According to HSE06, Al replacing Si near the interface of Si₃N₄ on the polar Al₀.₂₅Ga₀.₇₅N surfaces (0.8 Å into the amorphous Si3N4 from interface 2, the N face, (000-1), of Al0.25Ga0.75N against Si3N4, at a site bonded to 4 N, Fermi level at the VBM of Al0.25Ga0.75N, against fcc Al and Si) (remark: one site in one model; a hybrid's energy for a metal is a doubtful reference; not checked against measurements) has a formation energy (q = 0) of 1.48 eV and a formation energy (q = -1) of 2.51 eV.
At the HSE06 level, the carbon–barium complex (C_{O}–Ba_{Hf}) in monoclinic HfO₂ (charge +1, spin 1/2, on the O site with 3 Hf at a mean 2.08 Å, about C1 symmetry, nucleus: Hf with 6 O at 2.07 to 2.22 Å and 1 C at 2.37 Å, 2.37 Å from the atom with the most spin) (remark: this charge is never the stable one) shows an atomic spin population (Voronoi partitioning) of 0.014 electrons and an integrated d spin density inside the atomic PAW sphere of 0.015 electrons.